Formula	Space group	System	Functional	Remark	Result
amorphous In-Ga-Zn oxide (In:Ga:Zn = 2:1:1)	-	O atom (bonded to 2 In, 1 Ga and 1 Zn; 3.38 Å from the defect) at interstitial H (charge -1; as H on metal; nearest metals Ga at 1.6 Å, In at 2.6 Å, Ga at 2.7 Å, Zn at 2.7 Å and Ga at 2.8 Å)	LAK on r²SCAN geometries	such values missed their lab check; a learned potential made the glass; usually not the lowest form at this charge; the sign means little, as η is near 1	¹⁷O C_Q -2.80 MHz
wurtzite gallium nitride	P63mc, #186	nearest-neighbor Si_Ga–Zn_Ga pair, charge 0, C1 symmetry, local vibrational mode: the highest of 8, mainly a stretch of N-Si	RPBE at r²SCAN's lattice	-	harmonic frequency 827 cm⁻¹